Simulation summary

r2SCAN run on Zr6AlTe2 (P-62m) finished: axial strain ε_a (%) at a volume strain of 1% = 0.29, percent expansion of the c axis for 1% volume expansion = 0.42